Calculations on MoO3 (100) deposited on InN (10-10) with r2SCAN+rVV10 with HSE06 band edges yield a valence offset (film less substrate) of -2.25 eV and a conduction offset (film less substrate) of 0.27 eV.
With r2SCAN meta-GGA, we obtain for a ScAu contact on GaN (000-1) an interface energy of 0.91 J/m².
Calculations on 4H-SiC covered by Al0.7Ge0.3O1.65 with r2SCAN with hybrid band edges (remark: a learned potential made the glass) yield a hole barrier of 2.755 eV.
Calculations on a NiAs (10-10) contact on ferroelectric orthorhombic HfO2 (110) with r2SCAN+rVV10 with HSE06 band edges (remark: this method failed a lab check: a barrier's change between two metals on one substrate) yield an electron barrier of 2.07 eV and a hole barrier of 3.97 eV.